ordered Ba₀.₅Sr₀.₅O (P4/mmm)
functional: DFT-HSE06
calculated band gap Eg: 3.59 eV